Simulation summary

rev-vdW-DF2 run on CHCO adsorbed on Ru(0001) precovered with 11.8 O per nm², 1.02 nm² cell (remark: an adsorbed state may be short-lived) finished: minimum bond length from adsorbed-species carbon to surface ruthenium = 2.12 Å, C-H bond length of the adsorbed species = 1.10 Å, C–C bond length in the adsorbate = 1.35 Å, C-O bond length of the adsorbed species = 1.15 Å